Simulation summary

Calculations on an O atom (bonded to 2 Ga and 1 Zn; 2.76 Å from the defect) at an O vacancy holding one H (charge -1; as H on metal; the missing O was bonded to 2 In, 1 Ga and 1 Zn; nearest metals In at 1.7 Å, Ga at 2.0 Å, In at 2.4 Å, Zn at 2.7 Å and Zn at 3.4 Å) in reduced-density amorphous InGaZnO4 (ρ = 4.75 g cm⁻³) with LAK on r²SCAN geometries (remark: such values missed their lab check; a learned potential made the glass; it may ionize in a larger cell; metals trap two of the electrons, and in HSE06 such forms are almost never as stable as charge +1) yield a quadrupole coupling C_Q of ¹⁷O of 4.77 MHz.
With DFT (r2SCAN), we obtain for an O atom (bonded to 3 Ga at 1.80 to 1.91 Å) in amorphous Ga-Zn mixed oxide with a molar Ga-to-Zn ratio of 5:1 (defect-free, quenched sample 3) (remark: such values missed their lab check; a learned potential made the glass) a quadrupole coupling C_Q of ¹⁷O of 5.37 MHz and a field-gradient asymmetry η of 0.59.
With DFT (r2SCAN), we obtain for an O atom (bonded to 4 In at 2.17 to 2.23 Å) in amorphous In-Ga-Zn oxide (In:Ga:Zn = 3:2:1) (defect-free, quenched sample 8) (remark: such values missed their lab check; a learned potential made the glass) a quadrupole coupling C_Q of ¹⁷O of -2.13 MHz and a field-gradient asymmetry η of 0.18.
Calculations on an O atom (bonded to 3 In at 2.03 to 2.16 Å) in amorphous In-Ga oxide (In:Ga = 3:1) (defect-free, quenched sample 6) with HSE06 on r²SCAN geometries (remark: such values missed their lab check; a learned potential made the glass) yield a quadrupole coupling C_Q of ¹⁷O of 6.18 MHz.
Calculations on an O atom (bonded to 1 In and 2 Zn at 1.87 to 2.22 Å) in In-Ga-Zn oxide (amorphous, 1:3:6 metal atomic ratio) (defect-free, quenched sample 5) with HSE06 on r²SCAN geometries (remark: such values missed their lab check; a learned potential made the glass) yield a quadrupole coupling C_Q of ¹⁷O of 1.98 MHz.
Calculations on an O atom (bonded to 1 In and 3 Ga; to 1 In and 2 Ga without the defect; 3.58 Å from the defect) at an O vacancy holding one H (charge -1; as H on metal; the missing O was bonded to 1 In and 2 Ga; nearest metals In at 1.8 Å, Ga at 1.8 Å, Ga at 2.4 Å, Zn at 2.8 Å and In at 2.9 Å) in In-Ga-Zn oxide (amorphous, 2:3:1 metal atomic ratio) with DFT (r2SCAN) (remark: such values missed their lab check; a learned potential made the glass; metals trap two of the electrons, and in HSE06 such forms are almost never as stable as charge +1) yield a quadrupole coupling C_Q of ¹⁷O of -2.71 MHz and a field-gradient asymmetry η of 0.28.
With HSE06 on r²SCAN geometries, we obtain for an O atom (bonded to 1 In and 2 Ga; 3.45 Å from the defect) at interstitial H (charge +1; as a hydroxyl; nearest metals Ga at 2.4 Å, Ga at 2.4 Å, Ga at 2.7 Å, In at 3.1 Å and Ga at 3.1 Å) in In-Ga-Zn oxide (amorphous, 1:4:1 metal atomic ratio) (remark: such values missed their lab check; a learned potential made the glass) a quadrupole coupling C_Q of ¹⁷O of 5.73 MHz.
With LAK on r²SCAN geometries, we obtain for an O atom (bonded to 3 Ga; 3.85 Å from the defect) at interstitial H (charge -1; as a hydroxyl; nearest metals Ga at 2.3 Å, Ga at 2.7 Å, Ga at 2.7 Å, Ga at 2.7 Å and In at 2.8 Å) in amorphous In-Ga mixed oxide with a molar In-to-Ga ratio of 1:5 (remark: such values missed their lab check; a learned potential made the glass; metals trap two of the electrons, and in HSE06 such forms are almost never as stable as charge +1; includes a lasting rearrangement of the glass) a quadrupole coupling C_Q of ¹⁷O of 4.16 MHz.
With LAK on r²SCAN geometries, we obtain for an O atom (bonded to 1 In, 1 Ga and 1 Zn; 3.50 Å from the defect) at an O vacancy holding one H (charge -1; as H on metal; the missing O was bonded to 2 In and 2 Zn; nearest metals Zn at 1.7 Å, Zn at 1.9 Å, In at 2.4 Å, Zn at 2.5 Å and Ga at 3.2 Å) in amorphous In-Ga-Zn oxide (In:Ga:Zn = 3:1:1) (remark: such values missed their lab check; a learned potential made the glass; it may ionize in a larger cell; metals trap two of the electrons, and in HSE06 such forms are almost never as stable as charge +1; includes a lasting rearrangement of the glass) a quadrupole coupling C_Q of ¹⁷O of 4.30 MHz.
Calculations on an O atom (bonded to 3 Ga; 3.08 Å from the defect) at interstitial H (charge -1; as H on metal; nearest metals Ga at 1.5 Å, In at 2.7 Å, Ga at 2.8 Å, Ga at 3.5 Å and Ga at 3.6 Å) in amorphous In-Ga mixed oxide with a molar In-to-Ga ratio of 1:2 with HSE06 on r²SCAN geometries (remark: such values missed their lab check; a learned potential made the glass; usually not the lowest form at this charge; includes a lasting rearrangement of the glass) yield a quadrupole coupling C_Q of ¹⁷O of 5.55 MHz.
Calculations on an O atom (bonded to 3 In; 3.95 Å from the defect) at interstitial H (charge -1; as H on metal; nearest metals In at 1.9 Å, In at 2.0 Å, Zn at 2.5 Å, In at 3.0 Å and In at 3.6 Å) in In-Ga-Zn oxide (amorphous, 10:1:1 metal atomic ratio) with LAK on r²SCAN geometries (remark: such values missed their lab check; a learned potential made the glass; usually not the lowest form at this charge) yield a quadrupole coupling C_Q of ¹⁷O of 4.53 MHz.
With DFT (r2SCAN), we obtain for an O atom (bonded to 2 In and 2 Zn; 2.75 Å from the defect) at an O vacancy (charge 0; the missing O was bonded to 1 In and 2 Zn; nearest metals Zn at 1.6 Å, Zn at 1.7 Å, In at 1.8 Å, Zn at 2.8 Å and In at 3.0 Å) in In-Ga-Zn oxide (amorphous, 1:1:4 metal atomic ratio) (remark: such values missed their lab check; a learned potential made the glass) a quadrupole coupling C_Q of ¹⁷O of 2.90 MHz and a field-gradient asymmetry η of 0.20.
Calculations on an O atom (bonded to 3 In and 1 Ga; 3.81 Å from the defect) at an O vacancy (charge 0; the missing O was bonded to 1 In and 2 Ga; nearest metals In at 1.6 Å, Ga at 1.7 Å, Ga at 2.2 Å, Zn at 3.4 Å and Zn at 3.5 Å) in In-Ga-Zn oxide (amorphous, 2:1:1 metal atomic ratio) with DFT (r2SCAN) (remark: such values missed their lab check; a learned potential made the glass) yield a quadrupole coupling C_Q of ¹⁷O of 2.75 MHz and a field-gradient asymmetry η of 0.61.
Calculations on an O atom (bonded to 1 In, 1 Ga and 1 Zn at 1.82 to 2.17 Å) (the lower in coupling of 2 such) in amorphous In-Ga-Zn oxide (In:Ga:Zn = 5:1:3) (defect-free, quenched sample 6) with HSE06 on r²SCAN geometries (remark: such values missed their lab check; a learned potential made the glass) yield a quadrupole coupling C_Q of ¹⁷O of 5.63 MHz.
With LAK on r²SCAN geometries, we obtain for an O atom (bonded to 3 Ga; 3.20 Å from the defect) at interstitial H (charge -1; as H on metal; nearest metals Zn at 1.6 Å, Ga at 1.8 Å, Ga at 2.6 Å, Ga at 3.2 Å and In at 3.2 Å) in In-Ga-Zn oxide (amorphous, 1:2:1 metal atomic ratio) (remark: such values missed their lab check; a learned potential made the glass; usually not the lowest form at this charge; includes a lasting rearrangement of the glass) a quadrupole coupling C_Q of ¹⁷O of 4.79 MHz.
With HSE06 on r²SCAN geometries, we obtain for an O atom (bonded to 2 In and 1 Ga at 1.79 to 2.20 Å) in In-Ga-Zn oxide (amorphous, 4:1:1 metal atomic ratio) (defect-free, quenched sample 7) (remark: such values missed their lab check; a learned potential made the glass) a quadrupole coupling C_Q of ¹⁷O of 3.91 MHz.
With HSE06 on r²SCAN geometries, we obtain for an O atom (bonded to 3 Ga; 3.14 Å from the defect) at an O vacancy (charge 0; the missing O was bonded to 2 Ga and 1 Zn; nearest metals Ga at 1.7 Å, Ga at 1.7 Å, Zn at 2.8 Å, Ga at 3.2 Å and Ga at 3.3 Å) in amorphous In-Ga-Zn oxide (In:Ga:Zn = 1:3:2) (remark: such values missed their lab check; a learned potential made the glass) a quadrupole coupling C_Q of ¹⁷O of 5.19 MHz.
With DFT (r2SCAN), we obtain for an O atom (bonded to 4 In; to 3 In without the defect; 2.60 Å from the defect) at an O vacancy holding one H (charge -1; as H on metal; the missing O was bonded to 2 In and 1 Ga; nearest metals Ga at 1.6 Å, In at 1.9 Å, In at 2.4 Å, In at 3.1 Å and Ga at 3.1 Å) in amorphous In-Ga mixed oxide with a molar In-to-Ga ratio of 2:1 (remark: such values missed their lab check; a learned potential made the glass; metals trap two of the electrons, and in HSE06 such forms are almost never as stable as charge +1) a quadrupole coupling C_Q of ¹⁷O of 5.18 MHz and a field-gradient asymmetry η of 0.32.
With DFT (r2SCAN), we obtain for an O atom (bonded to 3 In and 1 Zn at 2.10 to 2.26 Å) in amorphous In-Zn mixed oxide with a molar In-to-Zn ratio of 1:3 (defect-free, quenched sample 5) (remark: such values missed their lab check; a learned potential made the glass) a quadrupole coupling C_Q of ¹⁷O of -2.05 MHz and a field-gradient asymmetry η of 0.43.
Calculations on an O atom (bonded to 2 In and 2 Zn; 3.45 Å from the defect) at interstitial H (charge +1; as a hydroxyl; nearest metals In at 2.7 Å, In at 2.8 Å, Zn at 2.8 Å, In at 2.9 Å and In at 3.1 Å) in amorphous In-Zn mixed oxide with a molar In-to-Zn ratio of 2:1 with LAK on r²SCAN geometries (remark: such values missed their lab check; a learned potential made the glass) yield a quadrupole coupling C_Q of ¹⁷O of -1.06 MHz.
With DFT (r2SCAN), we obtain for an O atom (bonded to 3 In and 1 Zn at 2.01 to 2.23 Å) in In-Ga-Zn oxide (amorphous, 5:1:6 metal atomic ratio) (defect-free, quenched sample 7) (remark: such values missed their lab check; a learned potential made the glass) a quadrupole coupling C_Q of ¹⁷O of -2.24 MHz and a field-gradient asymmetry η of 0.22.
Calculations on an O atom (bonded to 1 In and 2 Ga; 3.04 Å from the defect) at an O vacancy (charge 0; the missing O was bonded to 3 Ga; nearest metals Ga at 1.4 Å, Ga at 1.9 Å, Ga at 2.3 Å, In at 3.4 Å and Ga at 3.7 Å) in amorphous In-Ga oxide (In:Ga = 1:1) with LAK on r²SCAN geometries (remark: such values missed their lab check; a learned potential made the glass) yield a quadrupole coupling C_Q of ¹⁷O of 4.57 MHz.
Calculations on an O atom (bonded to 1 Ga and 3 Zn; 2.93 Å from the defect) at an O vacancy holding two H (charge +2; as one H on metal and a hydroxyl; the missing O was bonded to 1 Ga and 3 Zn; nearest metals Zn at 1.7 Å, Zn at 2.0 Å, Zn at 2.9 Å, Ga at 3.0 Å and Zn at 3.1 Å) in amorphous Ga-Zn mixed oxide with a molar Ga-to-Zn ratio of 1:2 with DFT (r2SCAN) (remark: such values missed their lab check; a learned potential made the glass; includes a lasting rearrangement of the glass; the sign means little, as η is near 1) yield a quadrupole coupling C_Q of ¹⁷O of 3.78 MHz and a field-gradient asymmetry η of 0.91.
Calculations on an O atom (neighbours In at 2.04 Å (which has 5 O), In at 2.06 Å (6 O), In at 2.07 Å (5 O); 2.57 Å from the defect) at an O vacancy holding one H (charge +1; as H on metal; the missing O was bonded to 4 In; nearest metals In at 2.1 Å, In at 2.1 Å, In at 2.4 Å, In at 2.5 Å and In at 3.5 Å) in amorphous-phase In2O3 with LAK on r²SCAN geometries (remark: such values missed their lab check; a learned potential made the glass) yield a quadrupole coupling C_Q of ¹⁷O of 5.12 MHz and a field-gradient asymmetry η of 0.31.
Calculations on an O atom (bonded to 3 In and 1 Zn at 2.01 to 2.24 Å) in In-Ga-Zn oxide (amorphous, 2:1:2 metal atomic ratio) (defect-free, quenched sample 6) with DFT (r2SCAN) (remark: such values missed their lab check; a learned potential made the glass; the sign means little, as η is near 1) yield a quadrupole coupling C_Q of ¹⁷O of -2.35 MHz and a field-gradient asymmetry η of 0.92.
With LAK on r²SCAN geometries, we obtain for an O atom (bonded to 2 In and 1 Ga; to 3 In and 1 Ga without the defect; 2.38 Å from the defect) at an O vacancy (charge +2; the missing O was bonded to 2 In, 1 Ga and 1 Zn; nearest metals In at 2.0 Å, Ga at 2.1 Å, In at 2.6 Å, Zn at 2.8 Å and Zn at 3.2 Å) in In-Ga-Zn oxide (amorphous, 3:1:2 metal atomic ratio) (remark: such values missed their lab check; a learned potential made the glass; includes a lasting rearrangement of the glass) a quadrupole coupling C_Q of ¹⁷O of 2.10 MHz.
Calculations on an O atom (bonded to 1 In, 1 Ga and 2 Zn at 1.95 to 2.26 Å) in In-Ga-Zn oxide (amorphous, 2:1:3 metal atomic ratio) (defect-free, quenched sample 5) with DFT (r2SCAN) (remark: such values missed their lab check; a learned potential made the glass) yield a quadrupole coupling C_Q of ¹⁷O of 2.40 MHz and a field-gradient asymmetry η of 0.79.
Calculations on an O atom (bonded to 4 Zn; 3.90 Å from the defect) at interstitial H (charge -1; as H on metal; nearest metals In at 1.9 Å, Zn at 2.0 Å, In at 2.2 Å, In at 3.2 Å and In at 3.2 Å) in amorphous In-Zn mixed oxide with a molar In-to-Zn ratio of 1:2 with DFT (r2SCAN) (remark: such values missed their lab check; a learned potential made the glass; usually not the lowest form at this charge) yield a quadrupole coupling C_Q of ¹⁷O of -3.94 MHz and a field-gradient asymmetry η of 0.53.
Calculations on an O atom (bonded to 3 In; 2.86 Å from the defect) at an O vacancy (charge +2; the missing O was bonded to 3 In; nearest metals In at 2.5 Å, In at 2.6 Å, In at 2.6 Å, In at 3.4 Å and In at 3.4 Å) in amorphous In-Zn mixed oxide with a molar In-to-Zn ratio of 5:1 with DFT (r2SCAN) (remark: such values missed their lab check; a learned potential made the glass) yield a quadrupole coupling C_Q of ¹⁷O of 5.45 MHz and a field-gradient asymmetry η of 0.20.
With HSE06 on r²SCAN geometries, we obtain for an O atom (bonded to 2 In, 1 Ga and 1 Zn; 2.92 Å from the defect) at an O vacancy (charge +2; the missing O was bonded to 1 In, 1 Ga and 1 Zn; nearest metals In at 2.2 Å, Ga at 2.3 Å, Zn at 2.4 Å, Zn at 3.2 Å and Zn at 3.3 Å) in In-Ga-Zn oxide (amorphous, 1:1:2 metal atomic ratio) (remark: such values missed their lab check; a learned potential made the glass) a quadrupole coupling C_Q of ¹⁷O of -3.09 MHz.
With HSE06 on r²SCAN geometries, we obtain for an O atom (bonded to 3 Ga and 1 Zn; to 2 Ga and 1 Zn without the defect; 3.60 Å from the defect) at interstitial H (charge -1; as a hydroxyl; nearest metals Ga at 2.2 Å, Ga at 2.2 Å, Zn at 2.4 Å, Ga at 2.9 Å and Ga at 3.1 Å) in amorphous Ga-Zn mixed oxide with a molar Ga-to-Zn ratio of 2:1 (remark: such values missed their lab check; a learned potential made the glass; metals trap two of the electrons; the sign means little, as η is near 1) a quadrupole coupling C_Q of ¹⁷O of 2.03 MHz.
With DFT (r2SCAN), we obtain for an O atom (bonded to 4 Zn at 1.98 to 2.04 Å) in amorphous Ga-Zn oxide (Ga:Zn = 1:5) (defect-free, quenched sample 4) (remark: such values missed their lab check; a learned potential made the glass) a quadrupole coupling C_Q of ¹⁷O of -1.52 MHz and a field-gradient asymmetry η of 0.68.